Simulation summary

With MS0, we obtain for FeCo8Ni3 (P-31m) a density of states within about 0.4 eV of the Fermi energy of 0.738 states/eV per atom, a spin polarisation near the Fermi level of -50.62 % and a largest on-site spin moment of 2.791 Bohr magnetons.